DFT results

When W2GeSiO8 (P3m1) is calculated with PBEsol, the electronic DOS in a window of about ±0.4 eV centered on the Fermi energy is 0.258 states/eV per atom.
When HfTiCrN3 (P3m1) is calculated with r2SCAN+rVV10, the electronic DOS in a window of about ±0.4 eV centered on the Fermi energy is 0.271 states/eV per atom and the maximum spin magnetic moment on a single atom is 2.438 Bohr magnetons.
When PdBi (Cmc21) (+0.5% uniaxial deformation along [100]) is calculated with PBE, the electronic DOS in a window of about ±0.4 eV centered on the Fermi energy is 0.471 states/eV per atom, the strain energy per atom is 0.087 meV/atom and the axial stress under uniaxial loading (tensile positive) is 0.214 GPa.
We ran LDA on rhombohedral Sb (R-3m) (remark: doubtful) and found that its electronic DOS in a window of about ±0.4 eV centered on the Fermi energy is 0.185 states/eV per atom.
We ran PBE on Ta10Ge3Si3 (Fmm2) (+3% uniaxial strain along [001], other dimensions held) and found that its electronic DOS in a window of about ±0.4 eV centered on the Fermi energy is 0.515 states/eV per atom, its strain energy per atom is 16.01 meV/atom and its axial stress under uniaxial loading (tensile positive) is 10.14 GPa.
When Ni4B3 (Pnma) ((001) biaxial strain, ε = -2%) is calculated with r2SCAN, the electronic DOS in a window of about ±0.4 eV centered on the Fermi energy is 0.321 states/eV per atom, the strain energy per atom is 9.284 meV/atom and the avg. in-plane stress (+ = tension) is -9.182 GPa.
We ran PBEsol on HfWTi2O8 (Imm2) (-2.4% uniaxial strain along [010], other dimensions held) (remark: doubtful: the average over energy may be far from the value at the Fermi level itself, and can even change the other way) and found that its electronic DOS in a window of about ±0.4 eV centered on the Fermi energy is 0.465 states/eV per atom and its spin polarization near EF is 27.87 %.
We ran PBE+D3(BJ) on Ga8N5P3 (P3m1) and found that its electronic DOS in a window of about ±0.4 eV centered on the Fermi energy is 0.265 states/eV per atom.